DFT results

At the PBEsol level, Ge diffusion along the Σ9 (221)[1-10] STGB in fcc Au (remark: the same calculation in r2SCAN missed its lab check; may depend on the cell's width) shows a Ge interstitial(cy) migration barrier along [11-4] of 1.00 eV.